## OSrTeZn (#186)
DFT (PBEsol) results
hole mass (harmonic mean over directions): 0.305 m_e
shear modulus (Hill average): 25.37 GPa
Young's modulus (Hill average): 65.33 GPa
elastic constant C11: 100.2 GPa
elastic constant C12: 47.13 GPa

## Zn2SnSiP4 (I-4)
DFT (PBEsol) results
hole mass (harmonic mean over directions): 0.223 m_e
shear modulus (Hill average): 46.40 GPa
Young's modulus (Hill average): 117.0 GPa
elastic constant C11: 124.2 GPa
elastic constant C12: 59.00 GPa
elastic constant C13: 61.48 GPa